DFT results

Compound	Space group	Method	Remark	Excess enthalpy over a mechanical mixture of P4/mbm Ti2TaGe2 and P4/mbm Zr2TaGe2 [meV per atom]
ZrTi3Ta2Ge4	Amm2, #38	MS2	doubtful: it includes the strain energy of another functional's geometry	17.75